Calculated properties

When the (11-20) surface of V$_4$ZnAlC$_2$ in P-6m2 (7.2 Å film) is calculated with r2SCAN, the density of electronic states g(E) within roughly 0.2 eV on either side of the Fermi level is 0.740 states/eV per atom.
We ran r2SCAN on the (0001) surface of FePt$_3$ in P6$_3$/mmc (8.9 Å film) (remark: doubtful) and found that its density of electronic states g(E) within roughly 0.2 eV on either side of the Fermi level is 0.823 states/eV per atom and its spin polarization near the Fermi level is -19.96 %.
When the (100) surface of Sr$_2$AlO$_4$ in I4/mmm (9.4 Å film) is calculated with SG4, the density of electronic states g(E) within roughly 0.2 eV on either side of the Fermi level is 0.942 states/eV per atom.
When the (010) surface of BaIn in Cmcm (18.7 Å film) is calculated with SG4 (remark: doubtful), the density of electronic states g(E) within roughly 0.2 eV on either side of the Fermi level is 0.475 states/eV per atom.